AgCd2GaS4 (I-42m), Li on Cd's site, in the growth that favours it most by r2SCAN with HSE06 band edges (remark: further charges may be stable) -> ΔEf(q = +1) with the Fermi energy at the VBM 1.35 eV, ΔEf(q = 0) with the Fermi energy at the VBM 0.87 eV, ΔEf(q = -1) with the Fermi energy at the VBM 1.33 eV
CaGeSiO5 (C2/c), Ge_Si, in the growth that favours it most by r2SCAN with HSE06 band edges -> ΔEf(q = 0) with the Fermi energy at the VBM 0.23 eV, ΔEf(q = -2) with the Fermi energy at the VBM 11.92 eV
LiNbO3-type ZnGeO3 (R3c), Zn_Ge, in the growth that favours it most by r2SCAN with HSE06 band edges (remark: further charges may be stable) -> ΔEf(q = -1) with the Fermi energy at the VBM 4.62 eV, ΔEf(q = -2) with the Fermi energy at the VBM 5.97 eV
InGa3As4 (P-43m), Ga vacancy, in the growth that favours it most by r2SCAN+rVV10 with HSE06 band edges -> ΔEf(q = -3) with the Fermi energy at the VBM 4.23 eV
SrCuSb (P63/mmc), Li_Sr, in the growth that favours it most by r2SCAN+rVV10 with HSE06 band edges -> ΔEf(q = 0) with the Fermi energy at the VBM 0.32 eV, ΔEf(q = -1) with the Fermi energy at the VBM 0.33 eV
chalcopyrite ZnGeAs2 (I-42d), V_Ge, in the growth that favours it most by r2SCAN with HSE06 band edges -> ΔEf(q = +2) with the Fermi energy at the VBM 1.90 eV, ΔEf(q = 0) with the Fermi energy at the VBM 1.71 eV, ΔEf(q = -1) with the Fermi energy at the VBM 2.94 eV, ΔEf(q = -3) with the Fermi energy at the VBM 4.61 eV, ΔEf(q = -4) with the Fermi energy at the VBM 5.85 eV
Sr3Si2As4 (C2/c), Si vacancy, in the growth that favours it most by r2SCAN+rVV10 with HSE06 band edges (remark: further charges may be stable) -> ΔEf(q = +2) with the Fermi energy at the VBM 0.37 eV, ΔEf(q = +1) with the Fermi energy at the VBM 1.27 eV, ΔEf(q = 0) with the Fermi energy at the VBM 2.06 eV, ΔEf(q = -1) with the Fermi energy at the VBM 3.28 eV, ΔEf(q = -2) with the Fermi energy at the VBM 4.34 eV
KNaNdTaO5 (P4/nmm), Ti_Ta, in the growth that favours it most by r2SCAN with HSE06 band edges -> ΔEf(q = +1) with the Fermi energy at the VBM 0.29 eV, ΔEf(q = 0) with the Fermi energy at the VBM 1.05 eV, ΔEf(q = -1) with the Fermi energy at the VBM 2.15 eV